{"formula": "amorphous GaZnO_x (Ga/Zn = 2/1)", "case": "O atom (bonded to 2 Ga and 2 Zn; 2.10 Å from the defect) at interstitial H (charge +1; as a hydroxyl; nearest metals Ga at 2.3 Å, Zn at 2.6 Å, Zn at 2.6 Å, Ga at 3.0 Å and Zn at 3.3 Å)", "xc": "r2SCAN", "remark": "not checked against measurements; a learned potential made the glass; without the cell's charged background, about 0.2 eV higher per unit of positive charge; with the core hole its sign may differ", "initial-state O 1s binding-energy shift (relative to its element's mean in the defect-free film) [eV]": -0.07, "initial-state O 1s binding-energy shift (relative to the same atom without the defect) [eV]": 0.00}
{"formula": "4H-silicon carbide", "case": "(Ge(Si)–F(i)) defect complex, 4H polytype, charge -1, on the Si site with 4 C at 1.88 to 1.89 Å, atom: Ge with 4 C at 1.96 to 1.98 Å, part of the defect", "xc": "r²SCAN ΔSCF", "remark": "such values missed their lab check", "core-level Ge 2p binding-energy shift (relative to Ge on Si's site at charge 0) [eV]": -0.43, "initial-state part of the Ge 2p shift (relative to Ge on Si's site at charge 0) [eV]": -0.43, "final-state (screening) part of the Ge 2p shift (relative to Ge on Si's site at charge 0) [eV]": 0.00}
{"formula": "reaction TaH(NH2)Cp2* → TaHCp2* + NH2* on N-terminated ε-TaN(10-11)", "xc": "r²SCAN+rVV10//rev-vdW-DF2", "remark": "this method puts whole depositions too far uphill; an adsorbate's ring lies on the surface, and has nearly left its metal", "reaction energy (each species adsorbed separately) [eV]": -1.34}
{"formula": "monoclinic hafnium oxide", "sg": "P21/c", "case": "Br(O) center, charge -1, on the O site with 3 Hf at 2.04 to 2.14 Å, atom: O with 3 Hf at 2.01 to 2.20 Å and 1 Br at 2.60 Å, 2.6 Å from the defect", "xc": "HSE06 ΔSCF on r²SCAN geometries", "remark": "such values missed their lab check", "core-level O 1s binding-energy shift (relative to the same site in the perfect crystal) [eV]": -0.68, "core-level O 1s binding-energy shift (relative to the mean over O's sites in the perfect crystal) [eV]": -0.93}
{"formula": "gas-phase reaction Ru(CO)4(PH3) → Ru(CO)4 + PH3", "xc": "ωB97M-V//PBE0-D3(BJ)", "remark": "this method missed its lab check", "Gibbs energy of reaction at 700 K and 1 bar [kJ/mol]": 10}
{"formula": "hydroxylated β-Ga2O3(010), with 5.8 terminal OH and 5.8 bridging OH per nm²", "case": "reaction O-GaMe2* + O → O-GaOMe* + Me (ligand's substitution by a radical; following O-H* + GaMe3 → O-GaMe2* + CH4; the grafted Ga is bonded to one O and one OH of the surface), 1.37 nm² cell", "xc": "transition-state theory on RPBE//r²SCAN+rVV10", "remark": "not checked against measurements; a lower path may exist", "log10 of the rate of crossing the barrier in s⁻¹ (from the gas at 1 Torr, per free site, 100 °C)": 3.4, "log10 of the rate of crossing the barrier in s⁻¹ (from the gas at 1 Torr, per free site, 200 °C)": 3.5, "log10 of the rate of crossing the barrier in s⁻¹ (from the gas at 1 Torr, per free site, 300 °C)": 3.7, "log10 of the rate of crossing the barrier in s⁻¹ (from the gas at 1 Torr, per free site, 400 °C)": 3.8, "log10 of the rate constant of crossing the barrier in s⁻¹ (from the adsorbed state, 100 °C)": 8.2, "log10 of the rate constant of crossing the barrier in s⁻¹ (from the adsorbed state, 200 °C)": 9.2}
{"formula": "reactant complex of the gas-phase ligand exchange B(CH3)3 + Si(CH3)3(N(CH3)2) → B(CH3)2(N(CH3)2) + Si(CH3)4", "case": "singlet state", "xc": "ωB97X-D3(BJ)", "Si-C distance (bond that the reaction forms) [Å]": 3.25, "Si-C Mayer bond order (bond that the reaction forms)": 0.03}
{"formula": "wurtzite Zn0.67Mg0.33O with Sc on 12.5% of the cation sites and compensating vacancies on 6.25% of the cation sites", "case": "stress-free, one quasi-random Zn23Mg16Sc6O48 cell", "xc": "LDA", "remark": "not checked against measurements", "static permittivity perpendicular to c (at fixed strain)": 7.86, "static permittivity along c (at fixed strain)": 12.64}
{"formula": "Zn-doped, O-deficient tetragonal Hf0.5Zr0.5O2 (P42/nmc) with Zn on 3.12% of cation sites and compensating vacancies on 1.56% of O sites", "case": "0% biaxial strain relative to the polar phase's (111) plane, lowest-energy orientation for this phase, one Zr16Hf15ZnO63 SQS cell", "xc": "HSE06 on r²SCAN+rVV10 geometries", "remark": "not checked against measurements", "highest filled level relative to the polar Pca21 film's (aligned at the anions) [eV]": -0.18, "lowest empty level relative to the polar Pca21 film's (aligned at the anions) [eV]": 0.39}
{"formula": "bare Ir(111)", "case": "ordered monolayer of the amine C4H11N (R-NH2 → RNH2*, R = butyl), 4.49 molecules per nm², 2 per cell", "xc": "rev-vdW-DF2", "remark": "this kind of calculation missed its lab check", "monolayer thickness (from the uncoated surface's top atom to the molecules', not counting H) [Å]": 6.5}
{"formula": "In-Ga-Zn oxide (amorphous, 2:1:2 metal atomic ratio)", "case": "O atom (bonded to 2 In and 1 Ga at 1.90 to 2.11 Å), pristine structure from quench run 7", "xc": "r2SCAN", "remark": "such values missed their lab check; a learned potential made the glass", "quadrupole coupling C_Q of ¹⁷O [MHz]": 4.13, "field-gradient asymmetry η": 0.34}
{"formula": "c-boron nitride", "case": "(Be(B)–v(N)) defect complex, charge +2, atom: B with 3 N at 1.46 to 1.47 Å, 1.9 Å from the defect", "xc": "PBEsol ΔSCF on r²SCAN geometries", "remark": "such values missed their lab check, which had only other elements; less sure, as charge may have moved towards the hole", "core-level B 1s binding-energy shift (relative to the perfect crystal) [eV]": 1.64}
{"formula": "gaseous Sc(OEt)3⁺", "case": "doublet, cation of: triethoxoscandium", "xc": "ωB97X-D3(BJ)", "Hirshfeld charge on the Sc atom [e]": 0.90, "least positive Hirshfeld charge on one ethoxo ligand [e]": -0.14, "most positive Hirshfeld charge on one ethoxo ligand [e]": 0.37, "Hirshfeld spin population on the Sc atom": 0.01, "lowest Hirshfeld spin population on one ethoxo ligand": 0.01, "highest Hirshfeld spin population on one ethoxo ligand": 0.96}
{"formula": "reaction Ni(CO)* → Ni* + CO* on Ni-terminated δ-Ni2Si(100) (axes b < a < c) precovered with 15.3 Si per nm²", "case": "A = 1.05 nm²", "xc": "RPBE//rev-vdW-DF2", "remark": "the barrier may be far too high, as the path may not begin at the reactant's lowest pose; the top lies below the separated reactants or products", "activation barrier from the adsorbed reactant [eV]": 1.05, "energy of the transition state less that on the clean surface, both relative to the gas [eV]": 0.57}
{"formula": "amorphous organosilicate dielectric (SiCOH) averaging 0.33 methyl groups per silicon atom (simulated as Si30C10O55H30)", "case": "one NH3 molecule, at the bottleneck of one simulation cell, centered 1.11 Å from the nearest atom of the unperturbed glass, shortest guest–host contact H···H 2.08 Å", "xc": "r²SCAN+rVV10", "remark": "the glass is a bond-switching model; a lower path may be missing; the top is approximate, as no saddle converged", "length of the hop over the barrier [Å]": 2.5, "largest net move of an atom of the glass in the hop over the barrier [Å]": 1.9, "barrier of that single hop from its shallower side (at coarser settings) [eV]": 0.01, "barrier of that single hop from its deeper side (at coarser settings) [eV]": 0.55}
{"formula": "(2×1)-reconstructed Si(100) surface with each dimer atom capped by one F", "case": "surface Si atom (bonded to F and 2 Si, and to F of the adsorbate; 1.5 Å below the adsorbate-free surface's top heavy atom) beside reacted hexafluorobutadiene (split into C4F5 (on Si) and F (on Si)), areal coverage of 0.85 per square nanometer", "xc": "HSE06 ΔSCF on r²SCAN+rVV10 geometries", "remark": "its lab check passed, but had no case like this; other products may be lower", "core-level Si 2p3/2 binding energy (from the vacuum level of the adsorbate-free surface, calibrated to one measured line) [eV]": 108.00, "core-level Si 2p3/2 binding-energy shift (relative to the substrate's own line) [eV]": 2.28}
{"formula": "ZB gallium arsenide", "case": "Sn(As) center, charge 0, spin 1/2, about C1 symmetry, nucleus: As with 4 Ga at 2.44 to 2.46 Å, 4.06 Å from the atom with the most spin", "xc": "r²SCAN on HSE06 geometries", "remark": "probably depends on the cell's size; sensitive to the k-mesh", "quadrupole coupling eQVzz/h of ⁷⁵As [MHz]": 12.7, "net spin on the atom (in its Voronoi cell) [electrons]": 0.043}
{"formula": "Hf", "sg": "P63/mmc", "case": "Bi on Hf's site", "xc": "r2SCAN", "remark": "not checked against measurements", "solution energy (against bulk Bi) [eV]": -0.06}
{"formula": "germanium-I", "case": "(v(Ge)–H(i)) defect complex, at the measured lattice, charge 0, spin 1/2, about Cs symmetry, nucleus: Ge with 4 Ge at 2.44 to 2.49 Å, 5.89 Å from the atom with the most spin, mean of 2 alike", "xc": "DD-PBE0 on HSE06 geometries", "remark": "probably depends on the cell's size; sensitive to the k-mesh", "net spin on the atom (in its Voronoi cell) [electrons]": 0.033}
{"formula": "amorphous InGaO_x (In/Ga = 1/5)", "case": "Ga atom (bonded to 4 O at 1.81 to 1.91 Å), pristine structure from quench run 4", "xc": "r2SCAN", "remark": "such values missed their lab check; a learned potential made the glass", "quadrupole coupling C_Q of ⁷¹Ga [MHz]": -22.0, "field-gradient asymmetry η": 0.83}
{"formula": "anatase titanium dioxide", "sg": "I41/amd", "case": "(Y(Ti)–H(i)) defect complex, charge 0, C1 but nearly Cs symmetry, atom: the defect's H, with 1 O as neighbours", "xc": "r2SCAN", "single-atom (Einstein) wavenumber (stiffest axis, with all other atoms held) [cm-1]": 3532, "single-atom (Einstein) wavenumber (middle axis, with all other atoms held) [cm-1]": 902, "single-atom (Einstein) wavenumber (softest axis, with all other atoms held) [cm-1]": 653}
{"formula": "InGaZnO4 in a low-density amorphous state at 5.24 g/cm³", "case": "O atom (bonded to 2 Ga and 1 Zn; 2.87 Å from the defect) at an O vacancy with one H 2.5 Å away (charge -1; as H on metal; the missing O was bonded to 2 In and 2 Zn; the metals nearest to the vacant site are In at 1.7 Å, Zn at 1.8 Å, In at 2.1 Å, Zn at 2.3 Å and Ga at 3.4 Å)", "xc": "r2SCAN", "remark": "such values missed their lab check; a learned potential made the glass; it may ionize in a larger cell; metals trap two of the electrons, and in HSE06 such forms are almost never as stable as charge +1", "quadrupole coupling C_Q of ¹⁷O [MHz]": 4.98, "field-gradient asymmetry η": 0.40}
{"formula": "α-In2Se3-structured In2S3 bilayer, back to back with the fourfold sides outermost, AbBcA BaCcB → AbBcA CbAaC sliding", "case": "at 8 GPa vertical pressure, sites listed from the bottom up, capitals for anions", "xc": "optB86b-vdW", "remark": "not checked against measurements; a layer's own planes slip at some shifts, so it may keep its form only by symmetry", "lattice constant (fixed at the lone layer's) [Å]": 3.882, "change in the electrostatic potential step (vacuum above minus below) [mV]": -59.2, "switchable 2D polarization (half the magnitude of the change in the vertical dipole per area) [pC/m]": 0.262}
{"formula": "reaction Mo(N(CH3)2)4* → Mo(CH3NCH2)(N(CH3)2)3* + H* on Si-terminated tetragonal MoSi2(112)", "xc": "rev-vdW-DF2", "remark": "this method puts whole depositions too far uphill", "reaction energy (each species adsorbed separately) [eV]": -0.29}
{"formula": "α-Ga2O3 (R-3c) with 1.56 % of the Ga atoms substituted by Sn, i.e. 6.5×10²⁰ Sn per cm³", "case": "without spin-orbit coupling, periodic arrangement of neutral dopant atoms, undoped bulk r2SCAN cell dimensions", "xc": "TASK on r²SCAN geometries", "remark": "the same calculation in HSE06 missed its lab check", "calculated change in the band gap on doping (between the host-like band edges) [eV]": -0.066}
{"formula": "HZO", "sg": "Pc", "case": "(La(Zr)–Ta(Hf)) defect complex, polar orthorhombic phase, Hf and Zr in alternate (001) planes, charge +1, spin 1/2, about C1 symmetry, nucleus: Hf with 7 O at 2.02 to 2.28 Å, 4.02 Å from the atom with the most spin", "xc": "PBEsol on HSE06 geometries", "remark": "a lower, rearranged state exists", "net spin on the atom (in its Voronoi cell) [electrons]": 0.008}
{"formula": "aluminum", "sg": "Fm-3m", "case": "substitutional Zr on the Al site at the 1/2⟨110⟩ edge dislocation, slip vector 1/2⟨110⟩ on (111), line sense along ⟨112⟩, one defect per 9.8 Å of dislocation length", "xc": "RPBE on PBEsol geometries", "remark": "the same calculation in r2SCAN missed its lab check", "binding energy to the dislocation (positive if they attract) [eV]": 0.22}
{"formula": "amorphous In-Ga-Zn oxide (In:Ga:Zn = 10:1:1)", "case": "In atom (bonded to 5 O; 2.96 Å from the defect) at interstitial H (charge +1; as a hydroxyl; nearest metals Zn at 2.5 Å, In at 2.8 Å, In at 2.9 Å, In at 3.0 Å and In at 3.0 Å)", "xc": "r2SCAN", "remark": "such values missed their lab check, which had only other elements; a learned potential made the glass; the structure isn't a minimum in HSE06; includes a lasting rearrangement of the glass", "quadrupole coupling C_Q of ¹¹⁵In [MHz]": -198, "field-gradient asymmetry η": 0.77}
{"formula": "tantalum diboride", "sg": "P6/mmm", "case": "Ni(B) center", "xc": "r2SCAN", "remark": "not checked against measurements; the ideal crystal is unstable in this method", "solution energy (against bulk Ni and bulk B) [eV]": -0.68}
{"formula": "Pd at the Cu(111)/bilayer graphene coincidence interface", "case": "solute coverage of one atom per 0.66 nm², surface unit cells matched 12:13, relative rotation 16.1°, -1.5% and -1.5% strain on graphene", "xc": "r²SCAN+rVV10", "remark": "not checked against measurements; an idealized interface, with no sites tried inside the graphene", "free-surface segregation energy from a substitutional site in bulk Cu (negative if bound) (solute on the Cu fracture surface) [eV]": -0.17}
{"formula": "amorphous InZnO_x (In/Zn = 1/2)", "case": "Zn atom (bonded to 5 O; to 4 O without the defect; 2.47 Å from the defect) at interstitial H (charge -1; as a hydroxyl; nearest metals Zn at 2.5 Å, Zn at 2.5 Å, In at 2.7 Å, In at 2.9 Å and Zn at 3.0 Å)", "xc": "r2SCAN", "remark": "not checked against measurements; a learned potential made the glass; it may ionize in a larger cell; metals trap two of the electrons, and in HSE06 such forms are almost never as stable as charge +1; includes a lasting rearrangement of the glass; without the cell's charged background, about 0.2 eV higher per unit of positive charge; with the core hole its sign may differ", "initial-state Zn 1s binding-energy shift (relative to its element's mean in the defect-free film) [eV]": 0.24, "initial-state Zn 1s binding-energy shift (relative to the same atom without the defect) [eV]": 0.12}
{"formula": "hydroxylated monoclinic ZrO2(001) (bridging OH density 7.5 nm⁻²)", "case": "band of the antisymmetric Zr-O stretch of O bonded to Hf and two Zr (mixed with the skeletal bend at Hf bonded to three Cl and three O; one mode per cell) at the reacting site after the step O-H* + HfCl4 → O-HfCl3* + HCl, simulation cell of 1.1 nm²", "xc": "PBEsol", "remark": "not checked against measurements; the product may have lower forms; less sure, as it couples to atoms that were held", "infrared intensity (per cell, field normal to the surface) [km/mol]": 3.1}